Computed values

r²SCAN+rVV10 run on double perovskite Sr₂CoNbO₆ (Fm-3m, #225), lanthanum at the strontium position, substituted fraction x = 1/8 finished: maximum local spin moment = 2.989 μ_B
hybrid DFT (HSE06) run on tetragonal Sr₂CoTcO₆ (100) surface (I4/m, #87), 10.9 Å thin film (remark: not the ground state) finished: maximum local spin moment = 2.885 μ_B
r²SCAN+rVV10 run on monoclinic RaMn₂O₃ (C2/m, #12) finished: maximum local spin moment = 4.149 μ_B
DFT (r2SCAN) run on trigonal NaLiCuF₆ (11-20) surface (P312, #149), 7.5 Å thin film finished: maximum local spin moment = 1.231 μ_B
optB88-vdW+U run on monoclinic CaCr₂Se₄ (P2/m, #10) finished: maximum local spin moment = 3.372 μ_B
HSE06+D3(BJ) run on orthorhombic CuSnO₃ (Pmma, #51) finished: maximum local spin moment = 0.777 μ_B
hybrid DFT (HSE06) run on rhombohedral AuCrTe₂ (R-3m, #166) finished: maximum local spin moment = 3.365 μ_B
DFT (r2SCAN) run on tetragonal VHfTaO₆ (100) surface (P4₂nm, #102), 4.7 Å thin film finished: maximum local spin moment = 1.524 μ_B
DFT (r2SCAN) run on rhombohedral BiFeO₃ (R3c, #161) finished: maximum local spin moment = 3.942 μ_B; vs experiment: ordered moment = 3.75 μB (R3c, for Fe)
hybrid DFT (HSE06) run on Na3Li3Zn2NiO6 (P31m) finished: maximum local spin moment = 1.649 μ_B
LDA+U run on monoclinic NaMn₃O₆ (C2/m, #12) finished: maximum local spin moment = 3.402 μ_B
hybrid DFT (HSE06) run on SrHI, S substituting for I in a sheet, 1 in 8 (remark: doubtful: two programs disagree under PBEsol) finished: maximum local spin moment = 0.730 μ_B